Computed values

Crystal  System  Method  Remark  Result
Au at the Cu/β-Si3N4 coincidence phase boundary, (111) plane of Cu against (0001) plane of β-Si3N4  Γ = 1/0.50 atoms/nm², 9:1 interface supercell, twisted by 0°, Si3N4 lattice strained -0.3% and -0.3%  RPBE  the same calculation in r2SCAN missed its lab check; an idealized interface, with no sites tried inside the Si3N4; the conductor would break within itself first; the fracture surfaces are metastable  Rice-Wang change in the work of separation per solute atom (negative if embrittling) (solute on the Cu fracture surface) -0.44 eV
interstitial hydrogen at the commensurate Ru(0001)/NiAl(110) interface  1 solute per 0.93 nm², 8:15 surface unit cell match, twist angle 30°, Ru strain -0.2% and -2.2%  DFT-PBEsol  the same calculation in r2SCAN missed its lab check; an idealized interface, with no sites tried inside the Ru; the conductor would break within itself first  Rice-Wang change in the work of separation per solute atom (negative if embrittling) (solute on the NiAl fracture surface) -0.47 eV
tantalum solute at the Σ5 (210)[001] coincidence-site-lattice symmetric tilt boundary in bcc molybdenum  areal solute density 1/0.89 nm⁻²  DFT-PBEsol  only its sign in r2SCAN was checked against measurements  Rice-Wang change in the work of separation per solute atom (negative if embrittling) (solute at its most stable site on either fracture surface) 0.12 eV
substitutional Ru on the Al site at the Σ3 (111)[1-10] symmetric tilt grain boundary of CsCl-type NiAl  areal solute density 1/0.57 nm⁻²  DFT-r2SCAN  not checked against measurements  Rice-Wang change in the work of separation per solute atom (negative if embrittling) (solute left where the cleavage finds it) 0.84 eV; change in the work of separation per area (solute left where the cleavage finds it) 0.24 J/m²; free-surface segregation energy from a substitutional site in bulk NiAl (negative if bound) (solute left where the cleavage finds it) 0.22 eV